At the HSE06 ΔSCF on r2SCAN geometries level, a Ga atom (with a share of the trapped electrons; neighbours O at 1.83, 1.88 and 1.93 Å; nearest metal Ga at 2.42 Å; 2.96 Å from the defect) at interstitial H (charge -1; as a hydroxyl; nearest metals Ga at 2.4 Å, Zn at 2.6 Å, In at 2.6 Å, Ga at 3.0 Å and Ga at 3.1 Å) in low-density non-crystalline InGaZnO4 (mass density 4.75 g/cm³) (remark: not checked against measurements; a learned potential made the glass; metals trap two of the electrons, and in HSE06 such forms are almost never as stable as charge +1; includes a lasting rearrangement of the glass; without the cell's charged background, about 0.2 eV higher per unit of positive charge) shows a ΔE_B(Ga 2p) with respect to the pristine-film Ga average of -0.59 eV.